Simulation summary

| Formula | Symmetry | Case | Functional | Remark | Net p spin on the atom (in its PAW sphere) [electrons] |
|---|---|---|---|---|---|
| monoclinic HfO2 | P21/c | O–Sn complex (O_i–Sn_Hf), charge -1, spin 1/2, about C1 symmetry, nucleus: O with 3 Hf at 2.04 to 2.14 Å, 2.5 Å from the atom with the most spin | HSE06 | this charge is never the stable one | 0.030 |
| β-Ga2O3 | C2/m | Zn–Ca complex (Zn_Ga–Ca_Ga), charge -1, spin 1/2, on the Ga site with 4 O at a mean 1.84 Å and the Ga site with 6 O at a mean 2.00 Å, about C1 symmetry, nucleus: O with 3 Ga at 1.86 to 1.98 Å, 2.98 Å from the atom with the most spin | HSE06 | - | 0.021 |
| θ-Al2O3 | C2/m | H–Mg complex (H_i–Mg_Al), charge -1, spin 1/2, on the Al site with 6 O at a mean 1.93 Å, about C1 symmetry, nucleus: O with 3 Al at 1.77 to 1.87 Å, 2.26 Å from the atom with the most spin | HSE06 | this charge is never the stable one | 0.025 |
| AlN | - | N–Si complex (N_i–Si_Al), charge +1, spin 1/2, about Cs symmetry, nucleus: N with 1 N at 1.35 Å, 1 Si at 1.70 Å and 3 Al at 2.17 to 2.24 Å, part of the defect and with the most spin | HSE06 | - | 0.318 |